Computed values

We ran r2SCAN meta-GGA on Ca2MgH6 in I4/mmm and found that its E_f is -0.48 eV per atom.
We ran r2SCAN+rVV10 on Mg2PoTe in R-3m and found that its E_f is -0.84 eV per atom.